- the gas-phase dissociative ionization e⁻ + Ta(O)Me3 → Ta(O)Me2 + CH3⁺ + 2 e⁻: r²SCAN-D4//ωB97X-D3(BJ) (remark: not checked against measurements) reaction threshold energy from thermochemistry at 0 K 13.48 eV
- amorphous In-Ga-Zn-O (In:Ga:Zn = 3:1:2), O atom (bonded to 1 In, 1 Ga and 1 Zn; 2.91 Å from the defect) at interstitial H (charge +1; as a hydroxyl; nearest metals Ga at 2.4 Å, In at 2.6 Å, In at 2.6 Å, Zn at 2.7 Å and In at 2.8 Å): HSE06 on r²SCAN geometries (remark: such values missed their lab check; a learned potential made the glass) C_Q (e²qQ/h) of ¹⁷O -3.22 MHz